Relaxed structures from a DFT study of these cases:
- W on Zn's site with added H near the interface of amorphous Al2O3 on amorphous InGaZn4O7
- W on Zn's site near the interface of amorphous Al2O3 on amorphous InGaZn4O7

They can include metastable forms and reference structures, such as a clean host or a free molecule. Learned potentials proposed many of the starting structures, and made any amorphous part.

A periodic cell (Al52Ga11HIn11O155WZn43, charge +3, net moment 2 μB), relaxed in HSE06:
274
Lattice="11 0 0 0 11 0 0 0 25.5228" pbc="T T T"
O 2.183 0.284 0.009
Al 3.619 1.318 0.013
Zn 0.553 1.308 0.149
O 5.515 3.84 0.148
Zn 3.584 4.31 0.062
Zn 2.421 6.811 0.107
O 8.572 7.767 0.2
Al 10.685 4.582 0.304
Zn 10.549 7.891 0.413
Zn 5.095 8.648 0.353
Ga 6.651 0.488 0.471
In 7.579 5.853 0.637
O 7.003 9.721 0.587
O 3.193 8.764 0.724
Zn 8.625 2.302 1.352
O 2.995 5.589 1.413
O 6.005 7.215 1.428
O 3.951 1.861 1.675
O 10.426 1.544 1.81
O 7.76 3.973 2.01
O 6.877 1.352 2.083
O 10.833 4.475 2.102
O 0.771 7.622 2.13
In 7.709 8.461 2.142
In 5.731 3.175 2.224
Zn 4.447 6.532 2.345
Zn 1.322 5.75 2.47
Zn 2.308 8.852 2.499
O 8.615 6.592 2.589
Zn 10.618 10.891 2.769
Ga 3.037 0.948 2.991
O 1.651 10.669 2.994
Zn 0.323 2.795 3.127
O 9.468 9.351 3.056
O 4.867 4.857 3.263
Zn 10.426 7.672 3.534
In 8.928 4.785 3.566
O 3.746 7.917 3.591
O 6.924 9.585 3.718
O 4.386 0.005 3.823
Zn 6.335 0.638 3.815
O 2.162 2.413 3.808
O 5.524 2.501 4.363
O 1.898 5.462 4.397
Zn 5.147 9.061 4.36
In 3.415 3.891 4.536
O 10.188 3.395 4.682
Ga 8.615 9.995 4.693
O 10.261 0.149 4.804
Zn 5.764 5.693 4.762
O 0.909 8.43 4.894
O 9.885 6.355 5.035
Zn 2.564 7.288 5.023
Zn 1.101 10.395 4.963
O 7.555 4.91 5.223
O 7.656 0.464 5.409
O 6.393 7.308 5.537
Zn 4.25 0.591 5.665
In 0.326 4.888 5.705
Zn 9.395 1.579 5.905
Ga 8.148 6.734 5.882
O 4.599 4.632 6.041
O 8.854 8.68 6.048
O 2.396 0.229 6.154
In 6.431 3.235 6.153
O 4.949 9.716 6.233
In 10.831 8.096 6.628
O 1.665 3.613 6.699
O 3.236 7.614 6.813
Zn 1.474 1.695 6.869
Zn 6.511 10.822 6.87
O 5.325 1.501 7.047
Zn 5.239 7.934 7.025
O 8.24 2.556 7.249
Zn 2.956 9.601 7.316
O 0.463 6.213 7.443
O 10.723 1.334 7.548
O 8.504 6.606 7.736
O 1.026 9.244 7.836
Zn 4.51 5.056 7.925
O 6.157 4.03 8.19
Zn 2.19 6.895 8.249
Zn 9.779 2.683 8.543
Ga 1.769 3.858 8.533
In 8.49 8.725 8.518
O 6.825 9.864 8.488
Zn 4.144 1.297 8.585
O 5.458 6.75 8.564
Zn 0.191 10.773 8.619
Zn 6.925 2.361 8.781
Zn 7.08 5.635 8.774
Zn 10.048 5.774 8.853
O 3.804 10.39 8.927
O 2.456 2.195 8.963
O 2.954 5.117 9.121
O 0.08 4.033 9.334
O 9.551 10.255 9.699
O 5.687 1.388 9.961
O 2.579 7.657 9.991
Zn 5.592 10.285 9.958
O 8.575 2.219 10.117
O 8.421 5.241 10.092
Zn 4.787 7.331 10.218
O 1.162 0.031 10.331
O 10.538 6.9 10.516
O 7.8 7.74 10.55
Ga 8.609 0.473 10.733
In 2.814 9.709 10.679
In 2.134 1.74 11.05
H 7.442 9.426 11.021
Zn 3.451 5.027 11.249
Ga 1.255 7.224 11.177
O 4.75 8.954 11.221
Ga 8.302 3.744 11.289
Zn 0.347 4.409 11.367
Zn 10.802 10.065 11.376
O 7.246 10.323 11.366
Ga 5.344 2.385 11.462
O 6.479 3.835 11.472
O 3.674 3.151 11.557
W 8.902 6.845 11.609
O 3.496 0.358 11.842
O 4.866 6.212 11.873
O 1.159 8.841 12.007
O 0.575 2.646 12.075
O 9.634 4.99 12.089
O 1.72 5.684 12.084
O 9.58 0.303 12.311
O 9.417 8.439 12.647
Zn 6.28 5.303 12.792
O 8.428 2.626 12.9
Zn 4.77 7.937 12.965
O 5.636 1.574 13.187
Ga 10.155 1.988 13.188
Zn 8.154 9.882 13.172
O 8 6.334 13.428
Al 4.105 0.503 13.465
Zn 0.128 8.52 13.704
O 3.001 7.528 13.852
Zn 9.705 5.304 14.038
Zn 4.31 3.212 14.148
Al 2.064 6.033 14.096
O 6.325 8.349 14.104
Ga 7.089 2.431 14.165
Zn 1.562 2.649 14.235
O 0.264 1.138 14.306
O 3.178 1.633 14.32
O 6.19 4.094 14.346
O 2.729 4.38 14.254
O 0.257 6.634 14.251
O 10.481 3.622 14.449
O 4.236 9.957 14.354
O 7.256 10.657 14.633
O 1.264 9.595 14.847
Al 7.549 7.377 14.949
Al 2.883 8.886 14.975
Al 5.822 9.755 15.261
Al 0.386 10.976 15.551
O 9.073 7.845 15.739
O 7.812 1.903 15.779
O 9.718 10.415 15.927
Al 8.143 0.204 16.033
O 4.345 5.668 16.006
O 1.842 5.974 16
Al 5.905 4.78 16.084
Al 0.233 6.692 16.093
O 4.611 3.218 16.171
Al 10.766 3.727 16.164
Al 2.985 4.4 16.187
O 6.841 6.361 16.16
O 1.497 3.232 16.278
O 10.086 5.402 16.515
O 5.366 0.145 16.55
O 3.188 8.373 16.609
O 6.459 8.9 16.689
Al 9.726 8.95 16.948
O 0.894 0.553 17.037
O 7.396 4.15 16.985
Al 4.855 1.756 17.141
O 0.33 8.173 17.067
O 9.835 2.855 17.281
Al 3.529 6.471 17.423
Al 8.559 5.34 17.549
Al 1.629 1.976 17.569
Al 7.951 2.531 17.577
O 7.752 0.045 17.75
Al 6.435 7.457 17.793
O 3.296 1.508 17.945
O 3.084 4.703 17.947
Al 1.923 8.628 17.865
Al 6.109 10.244 17.996
O 6.171 2.338 18.219
O 5.053 6.523 18.414
O 7.805 6.6 18.526
O 2.422 7.16 18.624
O 9.476 9.426 18.642
O 2.222 10.037 18.823
O 1.093 2.93 18.936
O 8.778 1.908 19.135
Al 10.199 3.062 19.14
O 9.187 4.58 19.09
O 5.959 8.8 19.051
O 5.111 0.131 19.321
Al 8.957 0.143 19.265
Al 3.348 0.32 19.263
Al 2.523 4.174 19.511
Al 5.746 3.095 19.738
O 6.466 4.692 20.043
Al 9.998 8.504 20.047
O 3.949 3.093 20.116
O 1.137 5.276 20.063
Al 8.186 5.621 20.149
Al 5.197 5.922 20.078
O 0.729 8.405 20.102
O 10.673 0.249 20.248
Al 2.022 6.935 20.329
O 9.316 7.002 20.45
Al 1.179 10.137 20.413
O 7.754 10.78 20.55
O 3.575 5.565 20.631
Al 5.037 8.633 20.562
O 2.448 0.408 20.782
Al 6.117 0.34 20.885
O 10.537 3.023 20.96
O 3.304 8.321 20.951
O 5.915 2.066 21.156
O 5.851 7.153 21.184
Al 0.573 4.361 21.428
O 9.522 9.18 21.634
O 5.285 9.974 21.647
Al 10.748 1.413 21.671
Al 4.271 2.62 21.856
O 8.374 5.545 22.01
O 2.182 3.767 22.058
O 1.826 6.616 22.124
Al 9.015 7.298 22.175
Al 8.405 10.471 22.221
O 0.945 10.063 22.339
O 9.232 1.113 22.508
Al 3.288 5.329 22.508
Al 2.352 0.307 22.569
Al 2.964 8.073 22.713
O 3.962 1.135 22.769
O 4.714 4.078 22.816
O 1.069 1.599 22.935
O 6.829 0.318 22.961
O 10.787 4.816 22.963
O 7.631 7.918 23.017
Al 5.969 7.218 23.082
O 4.199 6.839 23.161
Al 8.952 4.583 23.327
O 10.415 7.489 23.266
O 7.558 3.381 23.389
Al 10.612 9.304 23.359
Al 5.064 10.55 23.372
Al 7.892 1.658 23.513
O 3.252 9.839 23.472
Al 0.781 6.356 23.62
Al 1.639 3.25 23.764
O 8.958 9.938 23.885
Al 6.045 4.21 23.994
O 2.307 5.104 24.105
O 5.763 8.87 24.082
O 6.515 5.877 24.224
O 1.899 7.881 24.16
Al 7.71 8.876 24.557
O 2.997 2.703 24.749
Al 2.109 9.548 24.984
O 5.049 0.387 25.074
O 0.387 3.151 25.088
O 9.074 4.755 25.107
O 0.291 9.545 25.07
O 8.011 1.46 25.237
O 0.375 6.143 25.414
